crystal; symmetry; system; theory; calculated maximum bandgap in the neighbourhood of the Fermi energy [eV]; calculated E_LUMO − E_HOMO [eV]
Mg5CdO6; #12; neutral Cd_Mg center (site 2 of 3), 36-atom supercell; RPBE; 2.594; 2.594